Computed values

Mg2RuO4 (P4_122); r2SCAN meta-GGA; electron density of states mass: 23 m_e; effective density of conduction states at 300 K: 2.7e+21 per cm³; distance to the next conduction band of its spin: 0.00 eV; hole mass: 6.7 m_e; hole density of states mass: 8.6 m_e; effective density of valence states at 300 K: 6.3e+20 per cm³
CoNi5 (Cmmm); r2SCAN meta-GGA; mean Bader basin volume (Co): 10.2 Å³; mean Bader basin volume (Ni): 10.6 Å³